{"compound": "Nb2CSi", "space_group": "R-3m", "method": "LAK", "mean atomic volume [Å³ per atom]": 14.7}
{"compound": "CdSnP2", "space_group": "R3m, No. 160", "method": "PET-MAD-S 1.6 (machine-learned potential)", "mean atomic volume [Å³ per atom]": 25.8}